Simulation summary

reaction Ru(EtCp)2* → Ru(cyclo[C(CHCH3)CHCHCHCH])(EtCp)* + H* on Ru(10-11) by RPBE//rev-vdW-DF2 → energy of the transition state relative to the gas-phase reactant 1.23 eV
a-In–Ga–Zn–O with cation ratio In:Ga:Zn = 1:3:2, O atom (bonded to 1 In and 2 Zn; 2.74 Å from the defect) at an O vacancy holding one H (charge -1; as H on metal; the missing O was bonded to 1 In and 2 Ga; nearest metals Ga at 1.5 Å, Ga at 1.7 Å, In at 2.7 Å, Zn at 3.1 Å and In at 3.5 Å) by LAK on r²SCAN geometries (remark: such values missed their lab check; a learned potential made the glass; metals trap two of the electrons, and in HSE06 such forms are almost never as stable as charge +1) → quadrupole coupling C_Q of ¹⁷O 4.56 MHz
a-In–Ga–Zn–O with cation ratio In:Ga:Zn = 5:1:6, Zn atom (bonded to 4 O; to 5 O without the defect; 2.61 Å from the defect) at an O vacancy (charge 0; the missing O was bonded to 2 In and 2 Zn; nearest metals In at 1.4 Å, Zn at 2.2 Å, Zn at 2.6 Å, Zn at 2.6 Å and In at 2.7 Å) by DFT-r2SCAN (remark: such values missed their lab check; a learned potential made the glass) → quadrupole coupling C_Q of ⁶⁷Zn 35.6 MHz, field-gradient asymmetry η 0.28
intermediate in the insertion TiI4(g) + SiH2(g) → Ti(SiH2I)I3(g), spin singlet, original and newly formed bonds coexisting by ωB97X-D3(BJ) → entropy at 298 K and 1 bar relative to the separated reactants -151.1 J/(mol K), Ti-H distance (additional bond between the two reactants) 1.94 Å, Ti-H Mayer bond order (additional bond between the two reactants) 0.30, total Hirshfeld charge on the first reactant's atoms -0.01 e
amorphous SiO<sub>2</sub> with 4.1 OH/nm², reaction O-H* + Ru(tmm)(CO)3 → O-Ru(CO)3(tmm·H)* (Ru(tmm)(CO)3 = tricarbonyl(trimethylenemethane)ruthenium) at a full inhibitor layer of CF3COOH (bound by CF3COOH + OH* → C2O2F3* + H2O; 3.4 per nm²), less one molecule per cell,, cell footprint 1.45 nm², gas pressure set to 10 Pa by transition-state theory on HSE06-D3(BJ)//r²SCAN+rVV10 (remark: not checked against measurements; from a constrained structure, not a true saddle; one patch of a glass that a learned potential made; the slab has a lower form; with estimated vibrations) → Arrhenius activation energy of the reaction from the adsorbed state (250 °C) 1.28 eV, log10 of the rate constant of the reaction from the adsorbed state in s⁻¹ (250 °C) -0.4, log10 of the reverse rate constant in s⁻¹ (250 °C) 4.5, log10 of the forward rate per site in s⁻¹, ignoring the reverse reaction (250 °C) -9.1
bond scission in CHNH<sub>2</sub>* to give NH<sub>2</sub>* and CH* on NiSi(010) with a mixed Ni–Si termination (axis convention b < a < c) by harmonic transition-state theory on rev-vdW-DF2 (remark: this method missed its lab check on barriers) → log10 of the forward rate constant in s⁻¹ (200 °C) 4.3, log10 of the forward rate constant in s⁻¹ (300 °C) 6.0, log10 of the forward rate constant in s⁻¹ (400 °C) 7.1, log10 of the backward rate constant in s⁻¹ (300 °C, per site at unit coverages) 0.4
gas-phase dissociative electron attachment e⁻ + HNsBu2 → CH3CHNHCH(CH3)CH2CH3 + C2H5⁻, parent molecule: di-sec-butylamine by PBE0-D3(BJ)//ωB97X-D3(BJ) (remark: not checked against measurements) → thermochemical threshold energy at 0 K 3.53 eV
a-In–Ga–Zn–O with cation ratio In:Ga:Zn = 2:1:3, Zn atom (bonded to 5 O; 3.08 Å from the defect) at an O vacancy (charge +2; the missing O was bonded to 1 In and 2 Zn; nearest metals Zn at 2.2 Å, Zn at 2.3 Å, In at 2.4 Å, Zn at 3.1 Å and In at 3.1 Å) by DFT-r2SCAN (remark: not checked against measurements; a learned potential made the glass; without the cell's charged background, about 0.2 eV higher per unit of positive charge; with the core hole its sign may differ) → initial-state Zn 1s binding-energy shift (relative to its element's mean in the defect-free film) -0.69 eV, initial-state Zn 1s binding-energy shift (relative to the same atom without the defect) 0.14 eV